First-principles data

* zinc blende AlN with Er on 8.33% of the cation sites, stress-free, one quasi-random Al44Er4N48 cell: HSE06 on r2SCAN+rVV10 geometries (remark: not checked against measurements; 4f levels left out) VBO vs. wurtzite phase, anion-site alignment -0.14 eV, shift of the conduction band minimum from its wurtzite-phase value, referenced to the anions -0.91 eV
* Zn/Ta co-doped rocksalt AlN with 16.7% Zn and 8.33% Ta on the cation sites, fully relaxed, single Al36Zn8Ta4N48 SQS: HSE06 on r2SCAN+rVV10 geometries (remark: not checked against measurements) VBO vs. wurtzite phase, anion-site alignment 0.11 eV, shift of the conduction band minimum from its wurtzite-phase value, referenced to the anions -0.58 eV
* Zn/Mo co-doped rocksalt GaN with 12.5% Zn and 4.17% Mo on the cation sites, fully relaxed, single Ga40Zn6Mo2N48 SQS: HSE06 on r2SCAN+rVV10 geometries (remark: not checked against measurements) VBO vs. wurtzite phase, anion-site alignment -0.41 eV, shift of the conduction band minimum from its wurtzite-phase value, referenced to the anions -0.01 eV
* Zn/Nb co-doped rocksalt GaN with 16.7% Zn and 8.33% Nb on the cation sites, fully relaxed, single Ga36Zn8Nb4N48 SQS: HSE06 on r2SCAN+rVV10 geometries (remark: not checked against measurements) VBO vs. wurtzite phase, anion-site alignment -0.22 eV, shift of the conduction band minimum from its wurtzite-phase value, referenced to the anions -0.22 eV
* Sc-substituted AlN in the layered hexagonal phase, kept flat, with Sc at 4.17% cation-site occupancy, fully relaxed, single Al46Sc2N48 SQS: HSE06 on r2SCAN+rVV10 geometries (remark: not checked against measurements) VBO vs. wurtzite phase, anion-site alignment 1.23 eV, shift of the conduction band minimum from its wurtzite-phase value, referenced to the anions 0.29 eV
* Zn/Zr co-doped rocksalt GaN with 8.33% Zn and 8.33% Zr on the cation sites, fully relaxed, single Ga40Zn4Zr4N48 SQS: HSE06 on r2SCAN+rVV10 geometries (remark: not checked against measurements) VBO vs. wurtzite phase, anion-site alignment 0.05 eV, shift of the conduction band minimum from its wurtzite-phase value, referenced to the anions -0.75 eV
* zinc-blende-type GaN alloyed with In at a cation fraction of 33.3%, fully relaxed, single Ga32In16N48 SQS: HSE06 on r2SCAN+rVV10 geometries (remark: not checked against measurements) VBO vs. wurtzite phase, anion-site alignment 0.01 eV, shift of the conduction band minimum from its wurtzite-phase value, referenced to the anions -0.17 eV
* zinc blende GaN with Ca on 12.5% of the cation sites and Si on 12.5% of the cation sites, stress-free, one quasi-random Ga36Ca6Si6N48 cell: HSE06 on r2SCAN+rVV10 geometries (remark: not checked against measurements) VBO vs. wurtzite phase, anion-site alignment -0.15 eV, shift of the conduction band minimum from its wurtzite-phase value, referenced to the anions -0.06 eV
* ZnO constrained to the flat-layered hexagonal structure with Mg (25% of total cations) progressively filling consecutive cation layers stacked along [0001], relaxed lattice, Zn36Mg12O48 simulation cell: HSE06 on r2SCAN+rVV10 geometries (remark: not checked against measurements) VBO vs. wurtzite phase, anion-site alignment 0.18 eV, shift of the conduction band minimum from its wurtzite-phase value, referenced to the anions 0.07 eV
* gallium-doped Al0.83Sc0.17N, rocksalt phase, doping level 16.7% of cation sites, fully relaxed, single Al32Sc8Ga8N48 SQS: HSE06 on r2SCAN+rVV10 geometries (remark: not checked against measurements) VBO vs. wurtzite phase, anion-site alignment 0.90 eV, shift of the conduction band minimum from its wurtzite-phase value, referenced to the anions -0.40 eV
* scandium-doped GaN, rocksalt phase, doping level 50% of cation sites, fully relaxed, single Ga24Sc24N48 SQS: HSE06 on r2SCAN+rVV10 geometries (remark: not checked against measurements) VBO vs. wurtzite phase, anion-site alignment 1.04 eV, shift of the conduction band minimum from its wurtzite-phase value, referenced to the anions 0.09 eV
* zinc-blende-type Al0.67Sc0.33N alloyed with Ga at a cation fraction of 25%, fully relaxed, single Al20Sc16Ga12N48 SQS: HSE06 on r2SCAN+rVV10 geometries (remark: not checked against measurements) VBO vs. wurtzite phase, anion-site alignment -0.18 eV, shift of the conduction band minimum from its wurtzite-phase value, referenced to the anions -0.56 eV
* zinc-blende-type AlN alloyed with Sc at a cation fraction of 25%, fully relaxed, single Al36Sc12N48 SQS: HSE06 on r2SCAN+rVV10 geometries (remark: not checked against measurements) VBO vs. wurtzite phase, anion-site alignment -0.23 eV, shift of the conduction band minimum from its wurtzite-phase value, referenced to the anions -0.36 eV
* scandium-doped GaN, rocksalt phase, doping level 4.17% of cation sites, fully relaxed, single Ga46Sc2N48 SQS: HSE06 on r2SCAN+rVV10 geometries (remark: not checked against measurements) VBO vs. wurtzite phase, anion-site alignment 0.26 eV, shift of the conduction band minimum from its wurtzite-phase value, referenced to the anions -1.17 eV
* Er-substituted GaN in the layered hexagonal phase, kept flat, with Er at 50% cation-site occupancy, fully relaxed, single Ga24Er24N48 SQS: HSE06 on r2SCAN+rVV10 geometries (remark: not checked against measurements; 4f levels left out) VBO vs. wurtzite phase, anion-site alignment 0.69 eV, shift of the conduction band minimum from its wurtzite-phase value, referenced to the anions -0.13 eV
* layered hexagonal (held flat) ZnO with uncompensated vacancies on 4.17% of the O sites, stress-free, Zn48O46 cell: HSE06 on r2SCAN+rVV10 geometries (remark: not checked against measurements) VBO vs. wurtzite phase, anion-site alignment 0.53 eV, shift of the conduction band minimum from its wurtzite-phase value, referenced to the anions 0.13 eV
* zinc blende GaN with Si on 12.5% of the cation sites and compensating vacancies on 4.17% of the cation sites, stress-free, one quasi-random Ga40Si6N48 cell: HSE06 on r2SCAN+rVV10 geometries (remark: not checked against measurements) VBO vs. wurtzite phase, anion-site alignment -0.07 eV, shift of the conduction band minimum from its wurtzite-phase value, referenced to the anions -0.13 eV
* lithium and indium co-doped zinc blende ZnO, 8.33 at.% Li and 8.33 at.% In on the cation sublattice, fully relaxed, single Zn40Li4In4O48 SQS: HSE06 on r2SCAN+rVV10 geometries (remark: not checked against measurements) VBO vs. wurtzite phase, anion-site alignment -0.05 eV, shift of the conduction band minimum from its wurtzite-phase value, referenced to the anions -0.06 eV
* layered hexagonal (held flat) Al0.75Sc0.25N with La on 16.7% of the cation sites, stress-free, one quasi-random Al28Sc12La8N48 cell: HSE06 on r2SCAN+rVV10 geometries (remark: not checked against measurements) VBO vs. wurtzite phase, anion-site alignment 0.50 eV, shift of the conduction band minimum from its wurtzite-phase value, referenced to the anions -0.45 eV
* zinc blende Al0.75Sc0.25N with Ga on 33.3% of the cation sites, stress-free, one quasi-random Al20Ga16Sc12N48 cell: HSE06 on r2SCAN+rVV10 geometries (remark: not checked against measurements) VBO vs. wurtzite phase, anion-site alignment -0.19 eV, shift of the conduction band minimum from its wurtzite-phase value, referenced to the anions -0.43 eV
* rock salt Al0.83Sc0.17N with Gd on 8.33% of the cation sites, stress-free, one quasi-random Al36Sc8Gd4N48 cell: HSE06 on r2SCAN+rVV10 geometries (remark: not checked against measurements; 4f levels left out) VBO vs. wurtzite phase, anion-site alignment 1.08 eV, shift of the conduction band minimum from its wurtzite-phase value, referenced to the anions -0.92 eV
* rock salt AlN with Mg on 16.7% of the cation sites and Si on 16.7% of the cation sites, stress-free, one quasi-random Al32Mg8Si8N48 cell: HSE06 on r2SCAN+rVV10 geometries (remark: not checked against measurements) VBO vs. wurtzite phase, anion-site alignment -0.09 eV, shift of the conduction band minimum from its wurtzite-phase value, referenced to the anions 0.66 eV
* zinc-blende-type AlN alloyed with B at a cation fraction of 8.33%, fully relaxed, single Al44B4N48 SQS: HSE06 on r2SCAN+rVV10 geometries (remark: not checked against measurements) VBO vs. wurtzite phase, anion-site alignment -0.13 eV, shift of the conduction band minimum from its wurtzite-phase value, referenced to the anions -1.45 eV
* rock salt Al0.67Sc0.33N with In on 4.17% of the cation sites, stress-free, one quasi-random Al30Sc16In2N48 cell: HSE06 on r2SCAN+rVV10 geometries (remark: not checked against measurements) VBO vs. wurtzite phase, anion-site alignment 1.02 eV, shift of the conduction band minimum from its wurtzite-phase value, referenced to the anions -0.88 eV